Computed values

Calculations on monoclinic Al2ScInS6 [Cm] with DFT-LDA (remark: doubtful: it includes the strain energy of another functional's geometry) yield a formation energy of -1.23 eV per atom.
With GGA-PBE, we obtain for rhombohedral Ga2Co3Mn3 [R-3m] (remark: doubtful) a formation energy of -0.12 eV per atom.
Calculations on hexagonal BaLiP [P-62m] with GGA-PBE yield a formation energy of -0.88 eV per atom.
With GGA-PBE, we obtain for CoNi3Ge2Si2 [Pm] (remark: doubtful: it includes the strain energy of another functional's geometry) a formation energy of -0.39 eV per atom.